Simulation summary

| compound | system | method | remark | lower limit of the ALD temperature window (scanned from 50 to 400 °C) [°C] |
|---|---|---|---|---|
| Ru thermal ALD process CpRu(CO)2Et/O3 on Ru(10-15) | doses: 10 Pa for 2 s then 100 Pa for 10 s, with 5 s purges | a mean-field microkinetic model on optB88-vdW//rev-vdW-DF2 (worse than guessing on published processes) | this model missed its lab check; every site acts as a step edge in the model; the precursor already loosens a ligand as it lands; the model has no sink for the precursor's carbon, so any that stays limits growth; saturation is unsure, as dense layers rebuild the surface | 200 |
| thermal ALD of Rh on Rh(111) from Rh(EtCp)(CO)2, then N2H4 | doses: 10 Pa for 2 s then 100 Pa for 10 s, with 5 s purges | a mean-field microkinetic model on rev-vdW-DF2 (worse than guessing on published processes) | this model missed its lab check; the model has no sink for the precursor's carbon, so any that stays limits growth; rests on which adsorbates are assumed to crowd each other; the precursor may go on decomposing, so the real window may end far lower; the film may be impure | 400 |
| thermal ALD cycle Ir(CH2CHCH2)3/purge/O2/purge/CH3OH/purge for Ir growth on Ir(111) | doses: 10 Pa for 2 s then 100 Pa for 10 s then 100 Pa for 10 s, with 5 s purges | a mean-field microkinetic model on optB88-vdW//rev-vdW-DF2 (worse than guessing on published processes) | this model missed its lab check; the precursor already loosens a ligand as it lands; the model has no sink for the precursor's carbon, so any that stays limits growth | 175 |